Computed values

The (001) surface of CoPt2 [I41/amd] (17.2 Å film) was studied in r²SCAN+rVV10, where its density of states within about 0.2 eV of the Fermi level equals 0.814 states/eV per atom, its spin polarisation near the Fermi level equals -40.84 % and its largest spin moment on one atom equals 2.316 μB.
Within MS0, a sheet of WMo2Se3Te3 [Cm] (2 layers) (remark: doubtful) is found to have an ionization energy of 4.72 eV.
Within rev-vdW-DF2, Zn incorporated on the Ga sublattice (ZnGa) (10-fold site) in ScIr2Ga4 intermetallic [R-3m, #166] (substitution level 1/16) is found to have a density of states within about 0.4 eV of the Fermi level of 0.471 states/eV per atom.
Within GGA-PBEsol, AgZn2AlSe4 (silver zinc aluminum selenide) [Fmm2, #42] is found to have a hole mass (harmonic mean over directions) of 0.269 m_e.
Within HSE, Ba5 S1 Se3 Te1 [Cm, #8] is found to have a calculated band gap of 2.69 eV.
The (11-20) surface of CaSn2 intermetallic [R-3m, #166] (8.8 Å thick) was studied in DFT-LDA, where its work function equals 3.66 eV.
Within PET-OMat-S (machine-learned potential), Nb incorporated on the Cr sublattice (NbCr) in CrMnAl intermetallic [I4mm, #107] (substitution level 1/9) is found to have a substitution energy of 0.65 eV.
The (100) surface of YTi2Ir2 intermetallic [I4/mmm, #139] (8.4 Å thick) was studied in r²SCAN, where its mean distance to the nearest neighbour equals 2.536 Å, its distance between the film's outermost nuclei equals 6.348 Å and its shortest distance between two atoms equals 2.366 Å.